Simulation summary

[LDA] purple plague (AuAl2) in Fm-3m, Li substituting for Al, 1 in 32 (remark: doubtful: it includes the strain energy of another functional's geometry): substitution energy = 0.19 eV